DFT results

Calculations on a C atom (bonded to H and 2 N) of intact adsorbed imidazole on dehydrated amorphous SiO₂ surface exposing strained silicon atoms and bearing 1.4 free OH groups per square nanometer (0.69 nm⁻² coverage) with HSE06 ΔSCF on r2SCAN+rVV10 geometries (remark: not checked against measurements; one small patch, and a learned potential made the glass; the surface is metastable, as it has a lower form) yield a core-level C 1s binding-energy shift (relative to C bonded to H and 2 N in gaseous imidazole) of 1.91 eV. With r2SCAN ΔSCF on r2SCAN+rVV10 geometries, we obtain for a C atom (in C5H7O2; bonded to 3 H and C; one of 2 alike) of reacted acetylacetone (enol) (split into C5H7O2 (on Hf) and H (on O)) on hydroxyl-covered monoclinic HfO₂(-111) with OH densities of 2.3 nm⁻² (terminal) and 2.3 nm⁻² (bridging) (0.76 nm⁻² coverage) (remark: not checked against measurements; other products may be lower) a core-level C 1s binding-energy shift (relative to C bonded to 3 H and C in gaseous Hacac, 1.50 Å from its heavy neighbour) of -0.52 eV, an initial-state part of the C 1s shift (relative to C bonded to 3 H and C in gaseous Hacac, 1.50 Å from its heavy neighbour) of 0.58 eV and a final-state (screening) part of the C 1s shift (relative to C bonded to 3 H and C in gaseous Hacac, 1.50 Å from its heavy neighbour) of -1.10 eV. With HSE06 ΔSCF on r2SCAN+rVV10 geometries, we obtain for a C atom (in C3H9Al, which has no bond to the surface; bonded to 3 H and Al; one of 3 alike) of the adsorbed product of the step O-SiMe3* + Al2Me6 → O-Al2Me5* + SiMe4 (earlier: SiMe3(NMe2) binds at O-H and loses NMe2 as HNMe2) on hydroxylated α-Al₂O₃(0001) (15.3 bridging OH/nm²) (0.73 nm⁻² coverage) (remark: not checked against measurements; the product may have lower forms) a core-level C 1s binding-energy shift (relative to C bonded to 3 H and Al in gaseous Al2Me6) of -1.69 eV. With r2SCAN ΔSCF on r2SCAN+rVV10 geometries, we obtain for a C atom (bonded to 3 H and C) of intact adsorbed BuOH on clean Ru(0001) (0.99 nm⁻² coverage) (remark: not checked against measurements) a core-level C 1s binding-energy shift (relative to C bonded to 3 H and C in gaseous BuOH, after adding the adsorbate-free surface's work function) of -0.94 eV, an initial-state part of the C 1s shift (relative to C bonded to 3 H and C in gaseous BuOH, after adding the adsorbate-free surface's work function) of 1.25 eV and a final-state (screening) part of the C 1s shift (relative to C bonded to 3 H and C in gaseous BuOH, after adding the adsorbate-free surface's work function) of -2.19 eV.